Within PW6B95-D3(BJ)//ωB97X-D3(BJ), the gas-phase silylation Pt(acac)2 + SiH2Cl2 → Pt(SiHCl2)(acac) + Hacac (Hacac: acetylacetone (enol), acac: acetylacetonate) (remark: not checked against measurements) is found to have a relative enthalpy ΔH of the singlet TS in step 2 of 2 at 298 K (separated reactants as zero) of 40.2 kJ/mol.
gas-phase ligand exchange between Nb(CH₃)₃Cl₂ and BH₃ to form NbH(CH₃)₂Cl₂ and BH₂CH₃ was studied in PBE0-D3(BJ)//ωB97X-D3(BJ) (remark: not checked against measurements; part of the path wasn't followed, so the barrier may be higher), where its enthalpy change from the separated reactants to the singlet activated complex at 298 K equals 15.3 kJ/mol.
the gas-phase protolysis Mo((CH3)3CN)2Cl2 + N2H4 → Mo((CH3)3CN)2(NH2NH)Cl + HCl was studied in PBE0-D3(BJ)//ωB97X-D3(BJ) (remark: the same calculation in ωB97M-V missed its lab check on activation energies), where its relative enthalpy ΔH of the singlet TS in step 1 of 2 at 298 K (separated reactants as zero) equals -6.2 kJ/mol.
Within PBE0-D3(BJ)//ωB97X-D3(BJ), the vapor-phase exchange reaction [Ti(N(CH₃)₂)4] + SiH₂Cl₂ → [TiH(N(CH₃)₂)3] + SiHCl₂N(CH₃)₂ (remark: not checked against measurements) is found to have a relative enthalpy ΔH of the singlet TS in step 2 of 2 at 298 K (separated reactants as zero) of 26.0 kJ/mol.
gas-phase ligand exchange between Ta(CH₃O)₅ and AlCl₃ to form Ta(CH₃O)₄Cl and Al(CH₃O)Cl₂ was studied in ωB97M-V//ωB97X-D3(BJ) (remark: not checked against measurements), where its relative enthalpy ΔH of the singlet TS in step 1 of 2 at 298 K (separated reactants as zero) equals -166.3 kJ/mol.
Within r²SCAN-D4//ωB97X-D3(BJ), the gas-phase ligand exchange via proton transfer HfI₄ + (CH₃)₂NNH₂ → Hf(CH₃N(CH₃)NH)I3 + HI (remark: the same calculation in ωB97M-V missed its lab check on activation energies) is found to have a relative enthalpy ΔH of the singlet TS in step 1 of 2 at 298 K (separated reactants as zero) of -1.0 kJ/mol.
Within PBE0-D3(BJ)//ωB97X-D3(BJ), the gas-phase ligand exchange NiCp(NO) + AlH3 → NiH(NO) + AlH2Cp (remark: not checked against measurements; spin-contaminated) is found to have a relative enthalpy ΔH of the singlet TS in step 1 of 2 at 298 K (separated reactants as zero) of -20.4 kJ/mol.
the gas-phase protolysis MoCp2Cl2 + N2H4 → Mo(NH2NH)CpCl2 + CpH was studied in PW6B95-D3(BJ)//ωB97X-D3(BJ) (remark: the same calculation in ωB97M-V missed its lab check on activation energies; a far lower saddle may exist), where its ΔH_TS (T = 298 K, triplet, step 2/2, rel. to separated reactants) equals 92.3 kJ/mol.